Relaxed structures from a DFT study of interstitial O near the interface of SiO2 on GaN(1-100)

They can include metastable forms and reference structures, such as a clean host or a free molecule. Learned potentials proposed many of the starting structures, and made any amorphous part.

A periodic cell (Ga80H4N80O71Si35), relaxed in r2SCAN:
270
Lattice="12.7344 0 0 0 10.3688 0 -0.7418 0.9081 25.2844" pbc="T T T"
N 10.884 4.701 0.438
Ga 10.905 2.728 0.603
N 4.571 4.85 0.626
Ga 10.933 7.931 0.64
Ga 1.397 8.043 0.614
N 10.855 9.886 0.641
N 1.469 10.031 0.595
Ga 1.405 2.795 0.671
N 7.703 4.625 0.717
N 1.394 4.75 0.664
Ga 7.744 8.02 0.691
Ga 4.596 2.892 0.794
Ga 4.549 8.07 0.803
N 4.626 10.023 0.821
Ga 7.736 2.707 0.943
N 7.702 9.987 0.9
Ga 12.524 0.239 1.489
Ga 12.482 5.426 1.472
N 12.517 2.19 1.571
Ga 9.333 5.37 1.559
Ga 2.966 5.485 1.593
N 9.345 7.316 1.626
N 12.547 7.378 1.583
Ga 9.351 0.215 1.719
Ga 2.99 0.29 1.686
N 2.984 2.241 1.674
N 9.406 2.16 1.73
Ga 6.161 5.438 1.659
N 2.924 7.426 1.677
N 6.16 7.38 1.679
Ga 6.152 0.275 1.83
N 6.114 2.214 1.826
N 12.508 4.792 3.349
Ga 12.517 2.83 3.41
N 2.974 4.818 3.432
N 9.349 4.781 3.425
Ga 12.534 8.015 3.418
N 12.533 9.979 3.368
Ga 9.375 2.83 3.522
Ga 2.971 2.863 3.495
N 6.153 4.811 3.496
Ga 2.946 8.035 3.5
Ga 6.162 8.012 3.516
Ga 9.354 7.98 3.461
N 9.356 9.937 3.522
N 2.972 9.992 3.494
Ga 6.153 2.862 3.601
N 6.154 9.96 3.604
Ga 1.356 5.439 4.335
Ga 10.95 5.429 4.344
Ga 7.774 0.24 4.447
Ga 10.969 0.233 4.373
Ga 1.358 0.26 4.363
N 1.363 2.215 4.374
N 7.777 2.198 4.445
N 10.968 2.19 4.408
Ga 7.769 5.434 4.39
Ga 4.549 5.454 4.399
N 1.359 7.39 4.406
N 4.546 7.399 4.419
N 7.764 7.377 4.413
N 10.961 7.378 4.382
Ga 4.546 0.26 4.45
N 4.541 2.214 4.452
Ga 1.371 2.85 6.212
Ga 10.947 2.844 6.231
N 1.371 4.805 6.187
N 4.567 4.809 6.236
N 7.765 4.799 6.23
N 10.942 4.799 6.196
Ga 1.379 8.032 6.239
Ga 7.759 8.025 6.248
Ga 10.96 8.023 6.222
N 1.377 9.988 6.205
N 10.957 9.977 6.216
Ga 7.77 2.846 6.267
Ga 4.561 2.857 6.268
Ga 4.555 8.033 6.259
N 4.556 9.982 6.266
N 7.763 9.976 6.27
N -0.207 2.207 7.147
N 2.959 2.211 7.141
Ga 2.959 5.448 7.13
Ga 9.36 5.437 7.146
Ga 12.524 5.442 7.138
N 9.366 7.388 7.138
Ga -0.198 10.622 7.144
Ga 9.367 10.622 7.147
Ga 2.959 0.258 7.151
N 6.168 2.212 7.165
N 9.362 2.209 7.177
Ga 6.171 5.444 7.151
N -0.193 7.394 7.185
N 2.962 7.4 7.189
N 6.153 7.394 7.167
Ga 6.157 10.623 7.159
Ga -0.213 2.857 8.971
Ga 2.976 2.855 8.962
Ga 6.175 2.859 8.994
Ga 9.347 2.855 9.015
N -0.215 4.812 8.982
N 2.968 4.811 8.963
N 6.18 4.812 8.992
N 9.356 4.803 8.989
Ga -0.172 8.037 9.031
Ga 2.975 8.043 9.041
Ga 6.149 8.034 9.007
Ga 9.366 8.037 8.962
N -0.194 9.986 8.976
N 2.976 9.988 8.977
N 6.155 9.984 8.982
N 9.357 9.993 8.978
N 1.382 2.199 9.847
N 4.577 2.202 9.871
N 10.942 2.226 9.928
Ga 7.778 5.427 9.938
Ga 10.931 5.434 9.937
Ga 1.381 5.473 9.89
Ga 4.568 5.46 9.874
N 7.772 7.38 9.857
N 10.95 7.386 9.9
Ga 1.398 10.606 9.91
Ga 4.562 10.61 9.911
Ga 7.745 10.646 9.873
Ga 10.953 10.637 9.886
N 7.75 2.233 9.957
N 1.416 7.417 10.041
N 4.557 7.41 9.987
Ga 1.397 2.893 11.624
Ga 7.782 8.06 11.643
Ga 4.571 2.864 11.673
N 4.576 4.821 11.676
N 1.375 4.854 11.699
Ga 10.944 8.039 11.702
N 1.418 9.959 11.727
N 4.549 9.979 11.734
N 7.733 10.005 11.674
N 10.957 9.986 11.699
Ga 7.725 2.861 11.822
Ga 10.952 2.878 11.765
N 7.8 4.803 11.804
N 10.906 4.823 11.794
Ga 4.585 8.043 11.864
Ga 1.433 8.038 11.955
N 2.963 2.247 12.521
N -0.148 2.174 12.589
N 9.354 2.178 12.641
Ga 2.992 5.431 12.644
N 6.268 7.361 12.619
N 9.339 7.452 12.635
Ga -0.177 10.584 12.636
Ga 9.342 10.616 12.581
N 6.109 2.167 12.749
Ga -0.203 5.399 12.718
Ga 6.157 5.407 12.652
Ga 2.975 10.634 12.721
Ga 6.149 10.571 12.678
Ga 9.354 5.47 12.829
N -0.25 7.367 12.756
N 3.113 7.366 13.128
H 9.39 2.442 13.628
O 2.885 4.474 14.149
Si 0.039 2.784 14.227
Si 2.901 2.888 14.163
O -0.202 4.362 14.218
O 5.99 4.454 14.188
Si 9.268 8.219 14.24
O -0.135 9.65 14.208
O 6.115 9.563 14.204
O 9.198 9.815 14.184
H 2.9 10.293 14.197
Si 6.403 7.991 14.269
Si 5.768 2.882 14.353
Si 12.209 8.113 14.35
O 9.441 5.124 14.631
O 1.508 2.329 14.779
O 4.281 2.385 14.828
Si 3.653 7.434 14.928
O 7.878 7.644 14.889
O 10.699 7.823 14.873
O 11.654 1.931 15.024
O 5.25 7.09 14.961
O 0.49 7.263 15.332
O 6.684 2.256 15.491
O 3.677 8.882 15.697
O 2.947 6.386 15.946
Si 9.383 4.771 16.204
O -0.39 6.649 16.335
Si 11.334 2.285 16.565
O 10.336 3.518 16.554
O 7.918 4.23 16.625
Si 7.277 2.783 16.897
O 8.206 1.515 17.209
O -0.023 2.742 17.26
O 9.767 5.902 17.311
Si 3.898 9.146 17.296
O 10.739 1.009 17.356
Si 2.892 6.372 17.578
O 0.396 8.947 17.562
O 2.743 10.233 17.638
Si 0.083 7.366 17.749
O 3.717 7.697 18.019
O 5.278 9.673 17.987
Si 9.352 1.043 18.2
O 6.3 3.014 18.153
O 3.523 5.035 18.232
O 1.394 6.523 18.178
Si 1.38 9.896 18.44
O 11.56 7.192 18.722
Si 0.413 2.453 18.785
Si 10.119 6.451 18.791
O 9.033 9.964 18.78
O 0.693 0.875 18.948
O 1.686 3.347 19.068
O 8.924 7.435 19.241
O 9.451 2.179 19.352
Si 3.115 3.952 19.381
O 4.155 2.731 19.47
Si 5.746 2.525 19.582
Si 5.628 9.829 19.591
O 1.794 8.987 19.689
O 11.985 2.903 19.8
O 6.088 0.983 19.851
Si 8.547 8.869 19.857
O 10.324 5.391 20.005
O 6.927 8.942 20.032
Si 10.633 2.321 20.453
O 4.295 9.538 20.495
O 6.357 3.334 20.85
O 3.066 4.627 20.844
Si 2.903 8.743 20.82
O 10.964 0.825 20.926
O 3.296 7.195 20.874
O 5.44 5.758 21.213
O 9.405 9.092 21.233
O 8.128 5.212 21.293
Si 9.72 4.925 21.43
Si 3.842 5.851 21.523
O 10.088 3.349 21.572
Si 6.627 4.723 21.619
O 12.056 8.92 21.811
Si 10.724 9.864 21.804
O 2.07 9.103 22.149
O 10.344 5.659 22.769
Si 0.591 9.249 22.802
O 3.469 5.811 23.11
O 0.331 10.842 23.11
O 6.567 4.673 23.242
O 10.541 10.425 23.305
O 2.641 0.895 23.833
O 8.222 11.038 23.817
O 8.257 6.563 23.932
O 5.44 11.086 23.884
Si 9.862 6.433 24.121
O 5.621 6.869 24.149
O 0.555 8.4 24.172
Si 9.754 1.035 24.281
Si 1.102 1.278 24.25
Si 6.865 5.868 24.277
O 10.099 2.599 24.374
O 0.784 2.841 24.355
Si 4.028 6.646 24.365
O 10.418 7.904 24.357
Si 6.876 1.173 24.542
Si 4.039 1.312 24.494
O 4.086 2.907 24.537
O 3.455 8.122 24.519
H 7.082 8.731 24.469
O 6.995 2.743 24.667
H 0.682 6.008 24.986

A periodic cell (Ga80H4N80O71Si35), relaxed in r2SCAN:
270
Lattice="12.7344 0 0 0 10.3688 0 -0.7418 0.9081 25.2844" pbc="T T T"
N 10.887 4.69 0.408
Ga 10.909 2.719 0.587
N 4.566 4.844 0.62
Ga 10.933 7.929 0.648
Ga 1.392 8.046 0.607
N 1.464 10.036 0.6
Ga 1.405 2.797 0.688
N 7.701 4.607 0.681
N 1.394 4.749 0.667
Ga 7.738 8.017 0.687
N 10.85 9.883 0.66
Ga 4.593 2.887 0.804
Ga 4.55 8.063 0.802
N 4.623 10.017 0.825
Ga 7.733 2.7 0.949
N 7.699 9.988 0.899
Ga 12.522 0.237 1.499
Ga 9.331 5.358 1.533
Ga 12.479 5.422 1.465
N 12.514 2.188 1.577
Ga 6.165 5.428 1.643
Ga 2.966 5.483 1.594
N 9.34 7.308 1.621
N 12.549 7.374 1.587
Ga 9.347 0.21 1.727
Ga 2.987 0.285 1.692
N 2.983 2.236 1.687
N 9.408 2.154 1.725
N 2.921 7.425 1.673
N 6.16 7.372 1.682
Ga 6.149 0.268 1.836
N 6.112 2.207 1.835
N 12.51 4.789 3.346
Ga 12.517 2.827 3.416
N 2.974 4.814 3.434
N 9.352 4.777 3.411
Ga 12.536 8.009 3.423
N 12.536 9.974 3.377
Ga 9.381 2.825 3.52
Ga 2.971 2.859 3.507
N 6.153 4.805 3.488
Ga 2.945 8.029 3.502
Ga 6.162 8.002 3.52
Ga 9.355 7.971 3.461
N 9.358 9.93 3.528
N 2.972 9.987 3.501
Ga 6.154 2.856 3.61
N 6.154 9.952 3.611
Ga 1.356 5.434 4.341
Ga 10.952 5.423 4.341
Ga 10.971 0.227 4.381
Ga 1.359 0.255 4.374
N 1.362 2.211 4.388
N 7.784 2.192 4.449
N 10.97 2.185 4.416
Ga 4.549 5.448 4.401
Ga 7.771 5.426 4.381
N 1.36 7.385 4.415
N 4.544 7.393 4.425
N 7.767 7.37 4.417
N 10.962 7.373 4.387
Ga 7.777 0.233 4.453
Ga 4.546 0.253 4.458
N 4.541 2.208 4.463
Ga 1.372 2.844 6.228
Ga 10.958 2.839 6.242
N 1.373 4.799 6.196
N 4.561 4.803 6.242
N 7.767 4.793 6.223
N 10.951 4.795 6.197
Ga 10.967 8.017 6.231
N 1.379 9.982 6.216
N 10.967 9.971 6.225
Ga 4.56 2.849 6.28
Ga 7.783 2.839 6.273
Ga 1.38 8.026 6.252
Ga 4.553 8.025 6.266
Ga 7.767 8.019 6.253
N 4.556 9.976 6.276
N 7.774 9.97 6.276
Ga 2.956 5.44 7.149
Ga 6.171 5.436 7.146
Ga 9.363 5.432 7.136
N 9.375 7.384 7.149
N -0.202 2.204 7.178
N 2.958 2.205 7.161
N 6.176 2.204 7.162
N 9.377 2.203 7.19
Ga -0.204 5.436 7.153
N -0.189 7.389 7.206
N 2.961 7.392 7.206
N 6.157 7.387 7.164
Ga -0.193 10.616 7.163
Ga 2.958 10.618 7.165
Ga 6.164 10.616 7.158
Ga 9.38 10.617 7.156
Ga 2.974 2.845 8.987
Ga 9.378 2.848 9.032
Ga -0.204 2.852 9.009
Ga 6.188 2.852 8.989
N -0.206 4.809 9.003
N 2.956 4.802 8.99
N 6.174 4.804 8.985
N 9.356 4.797 8.971
Ga 6.155 8.027 9.002
Ga 9.383 8.036 8.977
N -0.184 9.98 8.998
N 2.97 9.979 8.994
N 6.167 9.976 8.979
N 9.38 9.991 8.991
Ga -0.164 8.03 9.059
Ga 2.968 8.032 9.062
N 1.387 2.198 9.905
N 4.591 2.194 9.865
N 7.77 2.224 9.942
Ga 4.567 5.448 9.883
Ga 7.776 5.423 9.915
Ga 10.92 5.435 9.922
Ga 1.38 5.458 9.944
N 7.779 7.376 9.853
N 10.961 7.391 9.942
Ga 1.398 10.599 9.944
Ga 4.573 10.601 9.899
Ga 7.761 10.638 9.869
Ga 10.969 10.637 9.917
N 10.966 2.226 9.992
N 4.565 7.396 9.98
N 1.416 7.404 10.088
Ga 7.791 8.053 11.639
Ga 1.42 2.872 11.699
Ga 4.6 2.856 11.664
N 4.567 4.813 11.688
N 4.569 9.954 11.709
N 7.755 9.997 11.67
N 10.976 9.992 11.734
Ga 7.763 2.857 11.794
N 1.353 4.835 11.786
N 7.788 4.796 11.763
N 10.869 4.825 11.756
Ga 4.596 8.021 11.848
Ga 10.962 8.044 11.759
N 1.412 9.95 11.763
Ga 10.992 2.884 11.855
Ga 1.435 8.03 12.014
N 3.019 2.205 12.532
Ga 6.166 5.394 12.648
N 6.275 7.351 12.615
N 9.335 7.453 12.647
Ga 9.348 10.617 12.599
N -0.09 2.184 12.74
N 6.157 2.152 12.698
N 9.372 2.18 12.673
Ga -0.269 5.445 12.677
Ga 3 5.391 12.714
Ga -0.173 10.546 12.713
Ga 3.008 10.595 12.707
Ga 6.163 10.558 12.65
Ga 9.317 5.469 12.8
N -0.233 7.375 12.864
N 3.118 7.355 13.123
H 9.354 2.448 13.661
Si 3.043 2.78 14.194
O 3.001 4.366 14.189
O 6.03 4.422 14.174
O 11.853 4.673 14.241
O 6.095 9.566 14.183
O 9.207 9.808 14.195
H 2.973 10.215 14.169
Si 5.882 2.841 14.309
Si 6.391 7.996 14.261
Si 9.24 8.21 14.258
O -0.166 9.598 14.278
Si 0.251 2.555 14.427
Si 12.174 8.062 14.503
O 9.122 5.133 14.581
O 4.434 2.282 14.826
O 0.359 4.142 14.831
O 1.74 2.08 14.873
Si 3.655 7.472 14.9
O 7.846 7.669 14.91
O 10.626 7.761 14.934
O 5.239 7.096 14.954
O 11.857 1.725 15.185
O 6.875 2.219 15.391
O 0.187 7.327 15.725
O 3.682 8.906 15.696
O 2.897 6.416 15.857
Si 9.226 4.671 16.115
O 10.085 3.295 16.153
Si 11.193 2.228 16.562
O 7.805 4.21 16.745
Si 7.183 2.738 16.898
O 9.779 5.704 17.234
O 10.585 0.916 17.268
Si 0.119 7.539 17.347
Si 3.895 9.161 17.299
O 8.032 1.487 17.416
O -0.427 2.922 17.487
Si 2.807 6.392 17.491
O 0.447 9.115 17.516
O 2.813 10.315 17.657
O 1.255 6.538 17.925
O 6.008 2.934 17.98
O 3.603 7.715 17.988
O 5.298 9.605 17.998
Si 9.311 1.071 18.249
O 3.455 5.09 18.195
O 11.502 7.275 18.178
Si 1.421 10.006 18.429
Si 10.149 6.492 18.594
O 0.701 0.987 18.878
Si 0.32 2.547 18.864
O 1.608 3.461 18.946
O 8.953 7.497 19.041
O 9.048 10.055 18.955
O 9.619 2.313 19.245
Si 3.034 4.017 19.351
Si 5.645 2.543 19.504
O 4.052 2.782 19.53
Si 5.635 9.83 19.596
O 1.796 9.095 19.689
O 6.025 1.013 19.827
O 10.421 5.587 19.937
Si 8.556 8.833 19.859
O 6.936 8.942 20.045
O 12.095 2.873 20.111
Si 10.617 2.381 20.52
O 4.308 9.546 20.51
O 6.4 3.426 20.651
O 2.959 4.699 20.809
Si 2.891 8.794 20.82
O 3.251 7.238 20.874
O 10.735 0.865 21.028
O 8.115 5.372 21.128
O 5.381 5.766 21.185
Si 9.712 5.081 21.316
O 9.418 8.947 21.253
O 9.984 3.49 21.506
Si 6.644 4.786 21.493
Si 3.785 5.881 21.505
O 12.054 8.976 21.778
Si 10.667 9.835 21.831
O 2.059 9.155 22.15
O 10.322 5.758 22.693
Si 0.577 9.294 22.791
O 6.67 4.667 23.121
O 3.426 5.816 23.096
O 0.303 10.883 23.114
O 10.517 10.343 23.357
O 2.628 0.899 23.843
O 8.216 11.05 23.821
O 8.253 6.585 23.933
O 5.432 11.088 23.885
Si 9.86 6.449 24.094
O 5.612 6.801 24.099
Si 6.879 5.83 24.224
O 0.544 8.434 24.157
Si 9.753 1.012 24.294
Si 1.093 1.294 24.259
O 10.123 2.574 24.362
O 0.789 2.859 24.368
Si 4.021 6.628 24.351
O 10.431 7.904 24.372
Si 6.866 1.182 24.542
Si 4.031 1.31 24.499
O 4.079 2.906 24.544
O 3.478 8.116 24.514
H 7.035 8.718 24.465
O 6.968 2.756 24.662
H 0.686 5.993 24.984

A periodic cell (Ga80H4N80O71Si35), relaxed in r2SCAN:
270
Lattice="12.7344 0 0 0 10.3688 0 -0.7418 0.9081 25.2844" pbc="T T T"
N 10.885 4.688 0.412
Ga 10.908 2.717 0.585
N 4.569 4.843 0.621
Ga 10.935 7.926 0.641
Ga 1.393 8.046 0.608
N 1.465 10.036 0.6
Ga 1.406 2.797 0.685
N 7.703 4.611 0.682
N 1.395 4.75 0.665
Ga 7.739 8.018 0.686
N 10.851 9.881 0.653
Ga 4.594 2.887 0.802
Ga 4.551 8.062 0.797
N 4.623 10.018 0.824
Ga 7.734 2.703 0.947
N 7.7 9.988 0.898
Ga 12.522 0.238 1.497
Ga 9.332 5.361 1.535
Ga 12.479 5.423 1.463
N 12.514 2.189 1.575
Ga 6.168 5.431 1.642
Ga 2.967 5.486 1.591
N 9.342 7.31 1.62
N 12.549 7.376 1.586
Ga 9.348 0.211 1.723
Ga 2.987 0.287 1.691
N 2.984 2.238 1.685
N 9.408 2.155 1.724
N 2.923 7.427 1.673
N 6.161 7.375 1.68
Ga 6.15 0.27 1.835
N 6.114 2.21 1.834
N 12.511 4.794 3.345
Ga 12.517 2.831 3.414
N 2.978 4.82 3.432
N 9.354 4.781 3.412
Ga 12.537 8.015 3.421
N 12.536 9.979 3.377
Ga 9.382 2.829 3.519
Ga 2.973 2.864 3.504
N 6.162 4.811 3.486
Ga 2.948 8.036 3.5
Ga 6.166 8.009 3.518
Ga 9.358 7.977 3.459
N 9.359 9.935 3.528
N 2.974 9.993 3.502
Ga 6.157 2.862 3.608
N 6.158 9.958 3.611
Ga 1.358 5.442 4.335
Ga 10.953 5.43 4.34
Ga 10.971 0.234 4.382
Ga 1.36 0.262 4.373
N 1.363 2.219 4.385
N 10.971 2.192 4.416
Ga 7.778 5.433 4.385
Ga 4.558 5.456 4.392
N 1.362 7.393 4.413
N 4.548 7.401 4.422
N 7.771 7.378 4.419
N 10.963 7.38 4.388
Ga 7.779 0.24 4.456
Ga 4.549 0.261 4.458
N 4.545 2.215 4.461
N 7.785 2.199 4.452
Ga 10.957 2.848 6.242
Ga 1.375 2.855 6.223
N 1.377 4.811 6.19
N 4.579 4.814 6.229
N 7.781 4.803 6.229
N 10.951 4.804 6.197
Ga 1.382 8.038 6.248
Ga 10.968 8.028 6.231
N 1.38 9.994 6.217
N 10.966 9.982 6.228
Ga 7.784 2.849 6.276
Ga 4.566 2.861 6.277
Ga 4.561 8.038 6.263
Ga 7.772 8.028 6.256
N 4.559 9.988 6.277
N 7.775 9.981 6.282
Ga -0.204 5.45 7.144
Ga 6.183 5.449 7.143
Ga 2.973 5.456 7.121
Ga -0.193 0.26 7.165
Ga 2.961 0.264 7.165
Ga 6.165 0.26 7.166
Ga 9.38 0.258 7.165
N -0.201 2.216 7.172
N 2.962 2.219 7.155
N 6.177 2.217 7.17
N 9.376 2.215 7.196
Ga 9.374 5.442 7.152
N -0.187 7.402 7.205
N 2.967 7.409 7.198
N 6.162 7.4 7.167
N 9.379 7.394 7.158
N 2.992 4.821 8.948
Ga -0.201 2.867 9.001
Ga 2.977 2.863 8.979
Ga 6.186 2.866 8.998
Ga 9.371 2.86 9.037
N -0.201 4.826 8.994
N 6.199 4.819 8.981
N 9.379 4.811 9
Ga 6.161 8.044 9.005
Ga 9.389 8.046 8.987
N -0.188 9.998 9.001
N 2.972 10.003 8.996
N 6.164 9.994 8.991
N 9.379 10.002 9.002
Ga -0.163 8.049 9.057
Ga 2.977 8.059 9.053
N 1.387 2.213 9.892
N 4.583 2.215 9.877
Ga 7.79 5.437 9.931
Ga 1.416 5.494 9.864
Ga 4.59 5.47 9.863
N 7.784 7.39 9.86
Ga 1.397 10.618 9.948
Ga 4.568 10.624 9.915
Ga 10.97 10.649 9.929
Ga 7.759 10.653 9.883
N 7.764 2.239 9.958
N 10.962 2.24 9.981
Ga 10.946 5.444 9.954
N 4.569 7.421 9.98
N 10.969 7.399 9.956
N 1.422 7.439 10.072
Ga 7.793 8.066 11.647
Ga 1.401 2.905 11.68
Ga 4.575 2.878 11.678
N 4.607 4.833 11.662
N 1.433 4.868 11.658
N 4.548 9.992 11.735
N 7.746 10.012 11.684
Ga 7.742 2.87 11.817
Ga 10.976 2.876 11.835
N 7.818 4.81 11.784
N 10.935 4.827 11.837
Ga 4.596 8.057 11.85
Ga 10.967 8.064 11.77
N 1.404 9.991 11.776
N 10.977 10.011 11.752
Ga 1.44 8.073 12.011
N 2.976 2.264 12.56
Ga -0.15 5.474 12.587
Ga 3.031 5.452 12.626
N 6.273 7.367 12.615
Ga 9.342 10.626 12.612
N -0.127 2.224 12.717
N 6.123 2.169 12.721
N 9.358 2.191 12.677
Ga 6.181 5.409 12.653
N 9.34 7.458 12.653
Ga 6.154 10.578 12.671
Ga 2.986 10.653 12.743
Ga 9.346 5.476 12.834
Ga -0.177 10.591 12.752
N -0.227 7.376 12.858
N 3.118 7.396 13.108
H 9.356 2.465 13.664
O 3.064 4.5 14.134
O 0.428 4.618 14.132
Si 2.97 2.919 14.202
O 6.061 4.437 14.183
O 6.098 9.571 14.196
O 9.206 9.81 14.207
H 2.905 10.313 14.218
Si 5.825 2.866 14.332
Si 6.389 8 14.264
Si 9.241 8.213 14.264
O -0.131 9.575 14.276
Si 0.069 2.737 14.4
Si 12.185 8.054 14.505
O 9.232 5.093 14.611
O 4.347 2.376 14.846
O 11.933 4.101 14.823
O 1.594 2.417 14.902
O 5.234 7.095 14.947
Si 3.648 7.472 14.896
O 7.847 7.658 14.906
O 10.632 7.759 14.93
O 11.895 1.615 15.161
O 6.78 2.189 15.415
O 0.175 7.301 15.73
O 3.681 8.905 15.694
O 2.886 6.427 15.862
Si 9.265 4.581 16.135
O 10.055 3.157 16.163
Si 11.205 2.099 16.533
O 7.815 4.159 16.716
Si 7.175 2.696 16.901
O 10.585 0.808 17.267
O 9.821 5.594 17.273
Si 3.893 9.15 17.299
O 8.03 1.431 17.376
Si 0.109 7.521 17.351
O -0.426 2.825 17.457
Si 2.803 6.384 17.493
O 0.436 9.097 17.517
O 2.804 10.295 17.665
O 1.25 6.525 17.93
O 6.044 2.92 18.022
O 3.607 7.702 17.99
O 5.296 9.594 17.999
Si 9.3 1.015 18.227
O 3.444 5.073 18.192
O 11.491 7.252 18.176
Si 1.416 9.976 18.438
Si 10.155 6.445 18.606
O 0.709 0.952 18.921
Si 0.316 2.508 18.851
O 1.599 3.435 18.929
O 8.946 7.448 19.033
O 9.013 10.013 18.951
O 9.607 2.267 19.213
Si 3.025 3.993 19.343
Si 5.644 2.515 19.53
O 4.051 2.764 19.524
Si 5.63 9.8 19.601
O 1.791 9.045 19.684
O 6.019 0.982 19.845
Si 8.545 8.785 19.855
O 10.433 5.569 19.964
O 6.923 8.896 20.047
O 12.075 2.857 20.081
Si 10.602 2.349 20.491
O 4.3 9.518 20.509
O 6.387 3.386 20.694
O 2.949 4.673 20.804
Si 2.884 8.766 20.821
O 3.244 7.212 20.885
O 10.73 0.834 21.001
O 8.111 5.341 21.13
O 5.374 5.737 21.185
O 9.416 8.911 21.244
Si 9.707 5.045 21.325
O 9.968 3.449 21.487
Si 6.638 4.762 21.506
Si 3.779 5.851 21.507
O 12.05 8.961 21.781
Si 10.658 9.813 21.82
O 2.052 9.146 22.147
O 10.312 5.714 22.709
Si 0.572 9.286 22.792
O 6.668 4.666 23.134
O 3.428 5.794 23.101
O 0.299 10.875 23.116
O 10.506 10.339 23.341
O 2.627 0.896 23.841
O 8.212 11.049 23.817
O 8.253 6.59 23.932
O 5.43 11.087 23.884
Si 9.859 6.439 24.096
O 5.611 6.805 24.097
Si 6.879 5.837 24.226
O 0.543 8.428 24.159
Si 9.752 1.01 24.286
Si 1.091 1.29 24.257
Si 4.02 6.622 24.349
O 10.122 2.572 24.358
O 0.787 2.855 24.365
O 10.437 7.893 24.367
Si 6.865 1.181 24.541
Si 4.029 1.31 24.498
O 4.076 2.906 24.543
O 3.473 8.108 24.512
H 7.036 8.72 24.463
O 6.967 2.755 24.662
H 0.686 5.996 24.983
